{"compound": "Ta in place of one Si atom 0.6 Å below the Ni-terminated δ-Ni2Si(100) surface", "system": "axes b < a < c", "method": "rev-vdW-DF2", "vertical offset of Ta above the highest atoms of the clean substrate [Å]": -1.07, "displacement Δr of Ta from its nominal lattice site [Å]": 0.47, "distance from the tantalum atom to its nearest nickel neighbor [Å]": 2.42, "Bader net atomic charge Q(Ta) [e]": 1.11, "max. host atom displacement [Å]": 0.20}
{"compound": "Si dangling bond (backed by two N and one O) with P in place of the Si near the interface of SiO2 on Si3N4", "system": "0.7 Å into the a-Si3N4 from interface 2", "method": "TASK", "remark": "one site in one model; the same calculation in HSE06 missed its lab check", "ε(0/-1) − E_VBM, a-Si3N4 [eV]": 2.01, "ε(-1/-2) − E_VBM, a-Si3N4 [eV]": 3.25}
{"compound": "alpha-aluminum oxide", "space_group": "#167", "system": "point defect C(i), total magnetic moment 1 μB for q = +1 and 0 μB for q = 0, metastable configuration at q = +1", "method": "DD-r²SCAN", "remark": "one charge is never the lowest (negative U); a lower electronic state was found; such values missed their lab check", "emission bandwidth at 0 K for electron capture by a center of charge +1 [eV]": 0.87, "luminescence band width at 0 K for capture of a hole by the defect with charge 0 [eV]": 0.82}
{"compound": "(110)-oriented silicon with hydrogen surface termination outside the reaction site", "system": "band of the antisymmetric N-H stretch of NH2 bonded to Si (one mode per cell) at the reacting site after the step NH3(g) → NH2* + H* (at two bonded surface atoms (bare Si and bare Si)), computational cell 1.3 nm² in area", "method": "GGA-PBEsol", "remark": "not checked against measurements; the product may have lower forms", "infrared intensity per cell for polarization perpendicular to the surface [km/mol]": 0.0}
{"compound": "amorphous indium gallium oxide with an atomic In:Ga ratio of 3:1", "system": "O atom (bonded to 1 In and 2 Ga; 3.27 Å from the defect) at an O vacancy (charge +2; the missing O was bonded to 3 In and 1 Ga; nearest metals In at 2.4 Å, In at 2.4 Å, In at 2.7 Å, Ga at 3.0 Å and Ga at 3.5 Å)", "method": "LAK on r²SCAN geometries", "remark": "such values missed their lab check; a learned potential made the glass; includes a lasting rearrangement of the glass", "¹⁷O quadrupolar coupling constant C_Q [MHz]": 5.57}
{"compound": "aqueous equilibrium [YF4(H2O)3]⁻ + F⁻ ⇌ [YF5(H2O)]²⁻ + 2 H2O", "method": "r²SCAN-D4/SMD//B3LYP-D4 with no outer waters", "remark": "the same calculation in ωB97M-V/SMD missed its lab check; the method's mean absolute error on like measurements is 8.8 log units", "log₁₀ K_bind (25 °C)": 12.6}
{"compound": "non-crystalline Ta2O5 with 4.7 surface OH groups per square nanometer", "system": "reaction O-H* + SiMe3(NMe2) → O-SiMe3* + HNMe2 (SiMe3(NMe2) = (dimethylamino)trimethylsilane), surface cell area 1.27 nm², p = 10 Pa", "method": "transition-state theory on optB88-vdW//r²SCAN+rVV10", "remark": "r2SCAN+rVV10 missed its lab check on sticking probabilities; a lower path may exist; one patch of a glass that a learned potential made; the slab has a lower form; with estimated vibrations", "activation energy for reaction out of the adsorbed state from the Arrhenius equation at 250 °C [eV]": 0.57, "log10(k/s⁻¹) from the adsorbed state at 250 °C": 9.1, "log10(k_−1/s⁻¹) for the reverse step at 250 °C": 4.7, "log10 of the reactive uptake coefficient at 250 °C": 0.0}
{"compound": "Si substituting for Ti at the (113) twin boundary in C54 TiSi2", "system": "2.79 solute atoms per nm², with a the shortest axis and c the longest", "method": "PBEsol + Landauer transport", "remark": "the same calculation in r2SCAN missed its lab check on pure metals' clean boundaries; may not be converged", "solute contribution to the specific grain boundary resistance [fΩ m²]": 0.63, "RA product [fΩ m²]": 2.29, "electron reflection coefficient R (mean) [%]": 57.9, "ballistic Landauer conductance per unit area [×10¹⁵ S/m²]": 0.2526}
{"compound": "the reaction MoOCl4* → MoOCl3* + Cl* on Mo(110) precovered with 10.7 O per nm²", "system": "1.12 nm² cell", "method": "harmonic transition-state theory on RPBE//rev-vdW-DF2", "remark": "the layer rearranges into a higher form than its reference, and a lower one may exist; a pose with a barely broken bond is lower; an adsorbed state may be short-lived; it may split as it lands; the layer has a lower arrangement that the search missed; the barrier may be far too high, as the path may not begin at the reactant's lowest pose; a lower path, on which other bonds change too, may exist; may be too fast, as any rise to the separated fragments isn't counted", "log10(kf/s⁻¹) at 200 °C": 7.3, "log10(kf/s⁻¹) at 300 °C": 8.2, "log10(kf/s⁻¹) at 400 °C": 8.8}
{"compound": "the reaction SiBrCl2* → SiCl2* + Br* on Si-terminated hexagonal MoSi2(10-11)", "method": "rev-vdW-DF2", "remark": "the surface itself rearranges", "breaking Si-Br bond distance at the TS [Å]": 2.91, "ν‡ (magnitude of the imaginary frequency, fixed slab) [1/cm]": 121, "transition-state net Bader charge of the adsorbate [e]": -0.59, "ΔZPE‡ (forward) [eV]": -0.02}
{"compound": "clean Ru(0001) surface", "system": "RuO4 adsorbed on a full inhibitor layer of thiophene (bound by thiophene → C4H4S*; 2.5 per nm²), less one molecule per cell,, 1.57 nm² of surface per supercell", "method": "transition-state theory on optB88-vdW//r²SCAN+rVV10", "remark": "not checked against measurements; with estimated vibrations", "Ea(molecular desorption, 250 °C) in the Arrhenius rate law [eV]": 3.38, "150 °C rate constant for desorption as the intact molecule, as log10(k/s⁻¹)": -22.6, "250 °C rate constant for desorption as the intact molecule, as log10(k/s⁻¹)": -14.9, "350 °C rate constant for desorption as the intact molecule, as log10(k/s⁻¹)": -9.6}
{"compound": "gaseous In(NH3)⁻", "system": "triplet, in loosely held pieces, anion of: ammineindium", "method": "r²SCAN-D4//ωB97X-D3(BJ)", "remark": "the singlet is spin-contaminated, so the true gap is probably about twice this", "relative electronic energy of the singlet (triplet = 0) [eV]": 0.10}